## clean (0001)-oriented α-Al2O3 surface, surface Al atom (bonded to 3 O, and to F of the adsorbate; 0.5 Å above the adsorbate-free surface's top heavy atom; one of 2 alike) beside reacted WF6 (split into F4W (on Al and O) and 2 × F (on Al)), areal coverage of 0.73 per square nanometer
PBEsol ΔSCF on r2SCAN+rVV10 geometries results
remark: its lab check passed, but had no case like this; other products may be lower
ΔEB(Al 2p3/2) relative to the substrate line: -0.11 eV

## clean Ru(0001) surface, tricarbonyl(1,3-cyclohexadiene)ruthenium adsorbed on a full inhibitor layer of trimethoxy(propyl)silane (bound by Si(nPr)(OMe)3 → SiC6H15O3* + ½ H2; 1.9 per nm²), cell footprint 1.57 nm²
rev-vdW-DF2//r2SCAN+rVV10 results
remark: not checked against measurements; it binds more strongly between the inhibitors
molecular adsorption energy (negative if bound): -0.58 eV

## the reaction NiCl2* + SiH3* → NiCl* + SiH3Cl* on Si-terminated NiSi2(111)
rev-vdW-DF2 results
remark: this method missed its lab check; the saddle is only one stage's, and another may be higher; DFT didn't follow the whole path
activation energy Ea (reference: reactants adsorbed separately): 0.80 eV

## gas-phase reaction Sc(nPr)3 → Sc(nPr)2 + nPr
a collision-limit estimate on ωB97M-V//PBE0-D3(BJ) results
remark: not checked against measurements
log10 k∞ (s⁻¹), upper bound, 200 °C: -11.5
log10 k∞ (s⁻¹), upper bound, 300 °C: -6.0
log10 k∞ (s⁻¹), upper bound, 400 °C: -2.1